Calculations on the Be–N complex (Be_In–N_P) in InP (charge +2, Cs symmetry, local vibrational mode: the 6th highest of 9 found about its light atoms, in a phonon gap) with r²SCAN yield a kinetic energy distribution (KED) fraction for one phosphorus atom 1.62 Å from the defect's nitrogen of 0.03. Calculations on the Si–O complex (Si_Y–O_i) in cubic Y2O3 (Ia-3) (charge +1, C1 symmetry, local vibrational mode: the highest of 5, mainly a stretch of O-O) with r²SCAN yield a fractional contribution of the defect's oxygen atom to the kinetic energy of the mode of 0.49, a mode kinetic energy fraction on O at 1.47 Å from the defect's O of 0.37, a fractional contribution of the defect's silicon atom to the kinetic energy of the mode of 0.08, a fraction of the mode's kinetic energy on one O atom 1.65 Å from the defect Si atom of 0.04 and a vibration angle of the defect's O atom from a ⟨110⟩ direction of 17 °. With r²SCAN, we obtain for Be on Al's site next to Si on Al's site in zinc-blende AlAs (F-43m) (charge 0, Cs symmetry, local vibrational mode: the 2nd highest of 3) a fractional contribution of the defect's beryllium atom to the kinetic energy of the mode of 0.87 and a vibration angle of the defect's Be atom from a ⟨100⟩ direction of 18 °. Calculations on Li on Ga's site next to Mn on Ga's site in wurtzite GaN (P63mc) (charge -1, Cs symmetry, local vibrational mode: the 6th highest of 7, mostly of atoms other than the defect's Li, in a phonon gap) with r²SCAN yield a fraction of the mode's kinetic energy on one N atom 2.19 Å from the defect Li atom of 0.67, a kinetic energy fraction of the mode localized on a Mn atom near the defect of 0.09 and a kinetic energy fraction of the mode localized on a Ga atom near the defect of 0.08. Calculations on the N–Si complex (N_O–Si_In) in bixbyite In2O3 (charge +4, C1 symmetry, local vibrational mode: the 5th highest of 6 found about its light atoms) with r²SCAN (remark: the defect has a further local mode, which wasn't calculated) yield a fractional contribution of the defect's nitrogen atom to the kinetic energy of the mode of 0.49, a fraction of the mode's kinetic energy on one O atom 1.44 Å from the defect N atom of 0.35, a fractional contribution of the defect's silicon atom to the kinetic energy of the mode of 0.05, a fraction of the mode's kinetic energy on one O atom 1.49 Å from the defect N atom of 0.03, a fraction of the mode's kinetic energy on one O atom 1.64 Å from the defect Si atom of 0.03 and a vibration angle of the defect's N atom from a ⟨100⟩ direction of 16 °. With r²SCAN, we obtain for interstitial N next to interstitial N in wurtzite AlN (P63mc) (charge +2, Cs symmetry, local vibrational mode: the highest of 4, shared by the defect's N and N) a mode kinetic energy fraction on one of the two defect N atoms of 0.53, a modal KE fraction on the other defect N of 0.42, a mode kinetic energy fraction on N at 1.34 Å from the defect's N of 0.04 and a polar angle θ of the displacement relative to c (one N of the two in the defect) of 14 °.